Calculated properties

RPA@r2SCAN run on Fe3GaN4 (P-43m) (remark: doubtful: a missing or small moment may come from starting with too little spin, or none) finished: energy relative to the composition-weighted average of GaN and FeN in their F-43m forms = 209.2 meV/atom
MACE-MPA-0 (machine-learned potential) run on GaFeN2 (P-4m2) (remark: doubtful: the cell and its end members may not have kept one structure) finished: energy relative to the composition-weighted average of GaN and FeN in their F-43m forms = 229.6 meV/atom